Computed values

C1 Hf3 O4(0001) surface (space group R-3m) | r2SCAN meta-GGA | surface energy σ: 0.72 J/m²
SrGa2B2O7 (space group Cmcm), (001) surface | r2SCAN meta-GGA | surface energy σ: 1.05 J/m²
triiron silicide(111) surface (space group Pm-3m) | r2SCAN meta-GGA | surface energy σ: 2.06 J/m²
Cu2SiS3 (space group Imm2), (100) surface | r2SCAN meta-GGA | surface energy σ: 0.30 J/m²
Re4 Si6 W3 Zr5(110) surface (space group Amm2) | r2SCAN meta-GGA | surface energy σ: 2.78 J/m²
Ge5 Ti6(001) surface (space group Ibam) | r2SCAN meta-GGA | surface energy σ: 1.69 J/m²
Hf4 Os3 Re1(321) surface (space group Im-3m) | r2SCAN+rVV10 | surface energy σ: 3.43 J/m²
B2 Co2 Fe3(010) surface (space group Cmmm) | r2SCAN meta-GGA | surface energy σ: 2.62 J/m²